[PBEsol+D3(BJ)] Ga3P2As in Imm2, No. 44, neutral Ga on the As site (GaAs), 30-atom cell, μi = μi(pure element) (remark: doubtful: it includes the strain energy of another functional's geometry): formation energy E_f = 2.34 eV
[r2SCAN] ordered Al0.5In0.5GaS3 in R3, No. 146, neutral In on the Ga site (InGa) (site 1 of 2), 30-atom cell, μi = μi(pure element) (remark: doubtful: it includes the strain energy of another functional's geometry): formation energy E_f = 0.06 eV
[PET-OMAD-S (machine-learned potential)] tin disulfide in Fd-3m, No. 227, neutral S vacancy (VS), S-rich environment, 24 atoms per supercell: formation energy E_f = 1.65 eV
[PBEsol] ordered Ga0.6In0.4Sb in R3m, No. 160, neutral Sb vacancy (VSb) (site 1 of 5), 30-atom cell, μi = μi(pure element): formation energy E_f = 1.79 eV
[PBE+D3(BJ)] ordered W0.5Mo0.5SSe in P3m1, No. 156, neutral Se vacancy (VSe) (site 1 of 4), 36-atom cell, μi = μi(pure element): formation energy E_f = 2.87 eV
[PBEsol] MgGeNSb in P3m1, neutral N interstitial, 36-atom cell, from the pure elements: formation energy E_f = 0.86 eV
[r2SCAN+D3(BJ)] WTaS3Se in P3m1, No. 156, neutral interstitial Cu (Cu_i), 36-atom cell, μi = μi(pure element): formation energy E_f = 1.39 eV
[r2SCAN] silicon-I, neutral single vacancy (VSi), 32-atom cell, μi = μi(pure element) (remark: doubtful: it includes the strain energy of another functional's geometry): formation energy E_f = 3.85 eV; vs measured: Si (Fd-3m): vacancy formation energy 3.6 eV (error 0.2 eV)
[LDA] Cu6SeS5 in P3m1, No. 156, neutral S vacancy (VS) (site 2 of 5), 36-atom cell, μi = μi(pure element) (remark: doubtful: it includes the strain energy of another functional's geometry): formation energy E_f = 2.17 eV
[PET-OMat-S (machine-learned potential)] LaLuCO in R3m, neutral Lu vacancy, 28-atom cell, from the pure elements: formation energy E_f = 5.35 eV
[PBE+D3(BJ)] tetragonal tin monoxide, neutral interstitial Li (Li_i), biaxially strained by -0.75% in the (001) plane, supercell of 32 atoms, oxygen-rich: formation energy E_f = 0.05 eV
[PET-OMAD-S+D3(BJ) (machine-learned potential)] ordered W0.5Mo0.5S1.5Se0.5 in P3m1, No. 156, neutral Se vacancy (VSe), 24-atom cell, μi = μi(pure element): formation energy E_f = 2.93 eV
[PBEsol] Cd2Zn3SeTe4 in Cm, neutral Te vacancy (site 4 of 4), 30-atom cell, from the pure elements (remark: doubtful): formation energy E_f = 3.03 eV
[PBEsol] monoclinic HfO2 in P21/c, neutral O interstitial, 24-atom cell, Hf-rich (remark: doubtful: it includes the strain energy of another functional's geometry): formation energy E_f = 6.93 eV
[PBEsol] GaB2As3 in P3m1, No. 156, neutral B on the As site (BAs) (site 5 of 6), 36-atom cell, μi = μi(pure element): formation energy E_f = 1.62 eV
[MACE-MPA-0 (machine-learned potential)] Si2CGe in P3m1, neutral Si vacancy (site 1 of 4), 32-atom cell, from the pure elements: formation energy E_f = 0.06 eV
[SevenNet-l3i5 (machine-learned potential)] ordered Mg0.75Zn0.25O in Cmmm, No. 65, neutral Zn vacancy (VZn), biaxially strained by -1% in the (001) plane ({110} in cubic notation), cell of 32 atoms, elemental reference states: formation energy E_f = 4.42 eV
[revTPSS] indium(I) tetrafluoroborate in Pnma, No. 62, neutral F vacancy (VF) (site 2 of 3), 24-atom cell, μi = μi(pure element) (remark: doubtful: it includes the strain energy of another functional's geometry): formation energy E_f = 5.74 eV
[PBE+D3(BJ)] hafnium diselenide in P-3m1, No. 164, neutral Se vacancy (VSe), biaxially strained by -1.5% in the (0001) plane, supercell of 27 atoms, hafnium-rich: formation energy E_f = 1.44 eV
[PBEsol] Mn3Fe5 in Im-3m, No. 229, neutral Fe vacancy (VFe) (next to 2 Fe and 6 Mn), Fe-rich environment, 32 atoms per supercell: formation energy E_f = 2.30 eV
[LDA] TaWMo in I4mm, No. 107, neutral Mo on the W site (MoW), 27-atom cell, μi = μi(pure element) (remark: doubtful: it includes the strain energy of another functional's geometry): formation energy E_f = -0.04 eV
[PET-MAD-S 1.6+D3(BJ) (machine-learned potential)] platinum disulfide in P-3m1, No. 164, neutral Pt self-interstitial (Pt_i), S-rich environment, 27 atoms per supercell (remark: doubtful: it relaxed to a cell whose proportions differ from the given one's by over 8%): formation energy E_f = 3.66 eV
[PBE+D3(BJ)] NbMoS2Se2 in P3m1, No. 156, neutral S vacancy (VS) (next to 3 Mo), 24-atom cell, μi = μi(pure element): formation energy E_f = 3.64 eV
[PBEsol] CdZn5Se5Te in Cm, neutral Se interstitial, 36-atom cell, from the pure elements: formation energy E_f = 1.73 eV